compound	symmetry	case	method	remark	result	measured
trigonal ordered HfZrCSe0.5S0.5	P3m1	P3m1 order with 5% unlike pairs	PBEsol	-	calculated band gap 0.0 eV	-
Zr2Ni2Cu	C2/c	-	HISS	-	volume 15 Å³ per atom	-
rhombohedral ordered Hf0.8Ti0.2C	R-3m	-	r²SCAN	doubtful	formation energy -1.1 eV per atom	-
Ni3AgCu2Sb2	R3m	-	MACE-MPA-0 (machine-learned potential)	-	lowest optical phonon at the zone centre (negative if imaginary) 41.89 cm⁻¹	-
tetragonal ordered PbCdS1.5Se0.5	P4/mmm	-	MACE-MPA-0 (machine-learned potential)	-	lowest optical phonon at the zone centre (negative if imaginary) -67.34 cm⁻¹	-
tetragonal Ti3Ga	I4/mmm	+1% biaxial strain in the (001) plane	r²SCAN	-	density of states within about 0.2 eV of the Fermi level 0.849 states/eV per atom; mean Fermi velocity 2.652 10⁵ m/s; energy relative to the unstrained cell 1.707 meV/atom; mean in-plane stress, positive in tension 2.071 GPa	-
orthorhombic LiMgLa2Ru2Si4	C222	+3% biaxial strain in the (001) plane	vdW-DF2	-	volume 20 Å³ per atom	-
hexagonal TaWN2	P-6m2	-3.6% biaxial strain in the (0001) plane, other dimensions held	PET-OMat-S (machine-learned potential)	-	lowest optical phonon at the zone centre (negative if imaginary) 132.7 cm⁻¹	-
hexagonal OsO3 (osmium trioxide)	P6/mmm	-	HSE06	-	calculated band gap 0.0 eV	-
tetragonal Sc5Sb4Se	I4/m	on the lattice of Sc5Sb4Te	r²SCAN	-	density of states within about 0.2 eV of the Fermi level 0.274 states/eV per atom; shear modulus (Hill average) 40.94 GPa; Young's modulus (Hill average) 100.6 GPa; elastic constant C11 127.8 GPa; elastic constant C12 33.13 GPa; elastic constant C13 22.37 GPa	-
tetragonal Au4CuAg4	I-42m	-	HSE06	-	volume 18 Å³ per atom	-
MnFe2Si	Fm-3m	-	r²SCAN	-	density of states within about 0.2 eV of the Fermi level 0.964 states/eV per atom; mean Fermi velocity 2.945 10⁵ m/s; spin polarisation near the Fermi level -33.51 %; largest spin moment on one atom 2.538 μB	-
monoclinic C16H10ZnN4S4	C2	+2% biaxial strain in the (010) plane, other dimensions held	r²SCAN+D3(BJ)	-	mean distance to the nearest neighbour 1.255 Å; shortest distance from H to its first shell of neighbours 1.082 Å; longest distance from H to its first shell of neighbours 1.083 Å	-
trigonal SrBi2O6	P-31m	-	evGW0@PBEsol	-	calculated band gap 2.9 eV	optical gap = 2.0 eV (diffuse reflectance)
CoNi5	P-62m	+2% biaxial strain in the (0001) plane, other dimensions held	PBEsol	-	mean distance to the nearest neighbour 2.464 Å; shortest distance from Ni to its first shell of neighbours 2.463 Å; longest distance from Ni to its first shell of neighbours 2.503 Å	-
BaPbNCl	Pmm2	at 4.5 GPa	HSE06	-	calculated band gap 0.0 eV	-